Simulation summary

r2SCAN predicts that Ga2In3AsSb4 (R3m) has a density of states within about 0.2 eV of the Fermi level of 0.026 states/eV per atom.

r2SCAN predicts that Ba2Sb (I4/mmm) (-1.5% uniaxial strain along [110], other dimensions held) (remark: doubtful) has a density of states within about 0.2 eV of the Fermi level of 0.465 states/eV per atom.

PBEsol predicts that Pb3Sn2Si3 (Cmm2) has a density of states within about 0.2 eV of the Fermi level of 0.186 states/eV per atom.

rVV10 gives TiV2S4Se2 (P-3m1) (on the lattice of TiSn2S4Se2) a density of states within about 0.2 eV of the Fermi level of 0.816 states/eV per atom, a spin polarisation near the Fermi level of 73.89 % and a largest spin moment on one atom of 1.322 μB.

LDA gives Al2Ta (P6/mmm) (on the lattice of ZrAl2) a density of states within about 0.2 eV of the Fermi level of 0.990 states/eV per atom and a mean Fermi velocity of 3.696 10⁵ m/s.

optB88-vdW predicts that AuVTi2 (P4_2/mmc) has a density of states within about 0.2 eV of the Fermi level of 0.861 states/eV per atom.

AM05 predicts that NiW2 (I4/mcm) has a density of states within about 0.2 eV of the Fermi level of 1.001 states/eV per atom.

PBEsol+SOC predicts that Co3Fe2Ge (P-3m1) (-3% uniaxial strain along [0001], other dimensions held) has a density of states within about 0.2 eV of the Fermi level of 0.888 states/eV per atom, a largest spin moment on one atom of 2.753 μB and a largest orbital moment on one atom, in size of 0.061 μB.

r²SCAN+rVV10 predicts that SnCdO2 (I-42d) has a density of states within about 0.2 eV of the Fermi level of 0.150 states/eV per atom.

BEEF-vdW predicts that Ti3S2Se4 (P3m1) (+0.5% biaxial strain in the (0001) plane) has a density of states within about 0.2 eV of the Fermi level of 0.284 states/eV per atom, an energy relative to the unstrained cell of 0.276 meV/atom and a mean in-plane stress, positive in tension of 0.591 GPa.

WC predicts that CaZnIn (C2/m) has a density of states within about 0.2 eV of the Fermi level of 0.369 states/eV per atom.

optB88-vdW predicts that Rh2Zn7 (P-31m) has a density of states within about 0.2 eV of the Fermi level of 0.602 states/eV per atom.